the reaction SiH3N(CH3)2* → SiH2N(CH3)2* + H* on Ru/Si-terminated CsCl-type RuSi(110) was studied in harmonic transition-state theory on RPBE//rev-vdW-DF2 (remark: the saddle has no imaginary mode on a rigid slab; it probably has a faster way to split), where its log10(k_f/s⁻¹) at 200 °C equals 11.8, its log10(k_f/s⁻¹) at 300 °C equals 12.0, its log10(k_f/s⁻¹) at 400 °C equals 12.2, its log10 k_b (s⁻¹ per site, unit coverages) at 300 °C equals 11.0 and its log10 γ at 300 °C, γ = reaction probability per gas-surface collision equals -0.1.
the reaction Ru(EtCp)(dmpd)* → Ru(cyclo[C(CHCH3)CHCHCHCH])(dmpd)* + H* on Ru(0001) precovered with 7.5 NH per nm² (1.59 nm² cell, dmpd: 2,4-dimethylpentadienyl) was studied in harmonic transition-state theory on r2SCAN+rVV10//rev-vdW-DF2 (remark: the same calculation in rev-vdW-DF2 missed its lab check on clean surfaces' barriers; may be too fast, as any rise to the separated fragments isn't counted), where its log10(k_f/s⁻¹) at 200 °C equals 5.4, its log10(k_f/s⁻¹) at 300 °C equals 6.6 and its log10(k_f/s⁻¹) at 400 °C equals 7.4.
the reaction Co(tmeda)Cl2* → CoCl2* + tmeda* on Co(0001) (tmeda: tetramethylethylenediamine) was studied in harmonic transition-state theory on rev-vdW-DF2 (remark: this method missed its lab check on barriers; a bond is so stretched that an adsorbate may be little more than its pieces; a lower path, on which other bonds change too, may exist; the barrier may be far too high, as the path may not begin at the reactant's lowest pose; it probably has a faster way to split; only an estimate, as no saddle converged), where its log10(k_f/s⁻¹) at 200 °C equals -5.9, its log10(k_f/s⁻¹) at 300 °C equals -2.7 and its log10(k_f/s⁻¹) at 400 °C equals -0.5.
the reaction TaNI* → TaN* + I* on N-terminated ε-TaN(10-11) was studied in harmonic transition-state theory on optB88-vdW//rev-vdW-DF2 (remark: the same calculation in rev-vdW-DF2 missed its lab check on barriers), where its log10(k_f/s⁻¹) at 200 °C equals 10.8, its log10(k_f/s⁻¹) at 300 °C equals 11.1, its log10(k_f/s⁻¹) at 400 °C equals 11.3 and its log10 k_b (s⁻¹ per site, unit coverages) at 300 °C equals 9.8.
Within harmonic transition-state theory on rev-vdW-DF2, MoO(OH)Br2* + H* → MoOBr2* + H2O* on Mo(110) (remark: this method missed its lab check on barriers; only an estimate, as no saddle converged; further bonds break past the saddle) is found to have a log10 of the forward rate constant in s⁻¹ at 200 °C, per site at unit coverages of -1.6, a log10 of the forward rate constant in s⁻¹ at 300 °C, per site at unit coverages of 1.0, a log10 of the forward rate constant in s⁻¹ at 400 °C, per site at unit coverages of 2.8 and a log10 k_b (s⁻¹ per site, unit coverages) at 300 °C of 12.3.
Within harmonic transition-state theory on r2SCAN+rVV10//rev-vdW-DF2, the reaction Pt(MeCp)(CH3)3* + H* → Pt(MeCp)(CH3)2* + CH4* on Si-terminated PtSi(011) (axes b < a < c) (remark: the same calculation in rev-vdW-DF2 missed its lab check on barriers) is found to have a log10 of the forward rate constant in s⁻¹ at 200 °C, per site at unit coverages of 1.3, a log10 of the forward rate constant in s⁻¹ at 300 °C, per site at unit coverages of 3.4, a log10 of the forward rate constant in s⁻¹ at 400 °C, per site at unit coverages of 4.8 and a log10 k_b (s⁻¹ per site, unit coverages) at 300 °C of -13.9.
Within harmonic transition-state theory on rev-vdW-DF2, the reaction NH2* + O* → NH* + OH* on Al-terminated θ-CuAl2(001) (remark: this method missed its lab check on barriers; the saddle has no imaginary mode on a rigid slab) is found to have a log10 of the forward rate constant in s⁻¹ at 200 °C, per site at unit coverages of -0.5, a log10 of the forward rate constant in s⁻¹ at 300 °C, per site at unit coverages of 1.9, a log10 of the forward rate constant in s⁻¹ at 400 °C, per site at unit coverages of 3.5 and a log10 k_b (s⁻¹ per site, unit coverages) at 300 °C of 6.1.
Within harmonic transition-state theory on rev-vdW-DF2, HCHO(a) → HCO(a) + H(a) on the W(110) facet (remark: this method missed its lab check on barriers) is found to have a log10(k_f/s⁻¹) at 200 °C of 10.6, a log10(k_f/s⁻¹) at 300 °C of 11.1, a log10(k_f/s⁻¹) at 400 °C of 11.4, a log10 k_b (s⁻¹ per site, unit coverages) at 300 °C of 5.0 and a log10 γ at 300 °C, γ = reaction probability per gas-surface collision of 0.0.
the PF(a) → F(a) + P(a) dissociation step on the Ir(111) facet was studied in harmonic transition-state theory on rev-vdW-DF2 (remark: this method missed its lab check on barriers), where its log10(k_f/s⁻¹) at 200 °C equals 2.6, its log10(k_f/s⁻¹) at 300 °C equals 4.4, its log10(k_f/s⁻¹) at 400 °C equals 5.7 and its log10 k_b (s⁻¹ per site, unit coverages) at 300 °C equals 9.1.
Within harmonic transition-state theory on RPBE//rev-vdW-DF2, scission of surface-bound CH3C(CH3)NCCH into surface-bound CH3C(CH3)N and CHC on the Co/Si termination of CoSi(100) (remark: the barrier may be too low, as DFT didn't follow the whole path) is found to have a log10(k_f/s⁻¹) at 200 °C of 2.8, a log10(k_f/s⁻¹) at 300 °C of 4.5, a log10(k_f/s⁻¹) at 400 °C of 5.7, a log10 k_b (s⁻¹ per site, unit coverages) at 300 °C of -1.0 and a log10 γ at 300 °C, γ = reaction probability per gas-surface collision of -3.8.
the reaction ring-C5* → CCCCC* on Rh(111) (ring-C5: a ring of bare carbon atoms) was studied in harmonic transition-state theory on rev-vdW-DF2 (remark: this method missed its lab check on barriers), where its log10(k_f/s⁻¹) at 200 °C equals 10.4, its log10(k_f/s⁻¹) at 300 °C equals 10.9, its log10(k_f/s⁻¹) at 400 °C equals 11.3 and its log10 of the reverse rate constant in s⁻¹ at 300 °C equals -4.8.
the surface step Co(CH2CHCH)(ads) → Co(ads) + CH2CHCH(ads) on CoAl(110) with mixed Al/Co termination was studied in harmonic transition-state theory on r2SCAN+rVV10//rev-vdW-DF2 (remark: the same calculation in rev-vdW-DF2 missed its lab check on barriers; the energy of spin polarization is rev-vdW-DF2's; the program warned about an electronic state; may be too high, as its change with spin is borrowed; the slab's lower magnetic state isn't used), where its log10(k_f/s⁻¹) at 200 °C equals 8.8, its log10(k_f/s⁻¹) at 300 °C equals 9.4, its log10(k_f/s⁻¹) at 400 °C equals 9.9 and its log10 k_b (s⁻¹ per site, unit coverages) at 300 °C equals 9.2.
the reaction SiH3I* → SiH2I* + H* on Si-terminated ZrSi2(021) (axes c < a < b) was studied in harmonic transition-state theory on RPBE//rev-vdW-DF2, where its log10(k_f/s⁻¹) at 200 °C equals 9.5, its log10(k_f/s⁻¹) at 300 °C equals 10.1, its log10(k_f/s⁻¹) at 400 °C equals 10.6, its log10 k_b (s⁻¹ per site, unit coverages) at 300 °C equals 0.6 and its log10 γ at 300 °C, γ = reaction probability per gas-surface collision equals -7.3.
the formation of Al(CH3CH(CH2)CH3)2* and Me-amd* from Al(CH3CH(CH2)CH3)2(Me-amd)* on a NiAl(110) slab terminated by aluminum and nickel (Me-amd: N,N'-dimethylacetamidinate) was studied in harmonic transition-state theory on r2SCAN+rVV10//rev-vdW-DF2 (remark: the same calculation in rev-vdW-DF2 missed its lab check on barriers), where its log10(k_f/s⁻¹) at 200 °C equals 11.8, its log10(k_f/s⁻¹) at 300 °C equals 12.0, its log10(k_f/s⁻¹) at 400 °C equals 12.1, its log10 k_b (s⁻¹ per site, unit coverages) at 300 °C equals 9.1 and its log10 γ at 300 °C, γ = reaction probability per gas-surface collision equals 0.0.
Within harmonic transition-state theory on r2SCAN+rVV10//rev-vdW-DF2, the reaction RhCl(PF3)2* + Si* → Rh(PF3)2* + SiCl* on Si-terminated MnP-type RhSi(011) (axes b < a < c) (remark: the same calculation in rev-vdW-DF2 missed its lab check on barriers; a lower minimum lies just before the saddle) is found to have a log10 of the forward rate constant in s⁻¹ at 200 °C, per site at unit coverages of 7.8, a log10 of the forward rate constant in s⁻¹ at 300 °C, per site at unit coverages of 8.7 and a log10 of the forward rate constant in s⁻¹ at 400 °C, per site at unit coverages of 9.3.
Within harmonic transition-state theory on RPBE//rev-vdW-DF2, the reaction Mo(N(CH3)2)3(NH)* → Mo(N(CH3)2)3* + NH* on Mo/N-terminated β-Mo2N(001) is found to have a log10(k_f/s⁻¹) at 200 °C of 3.2, a log10(k_f/s⁻¹) at 300 °C of 5.0, a log10(k_f/s⁻¹) at 400 °C of 6.2 and a log10 k_b (s⁻¹ per site, unit coverages) at 300 °C of 1.9.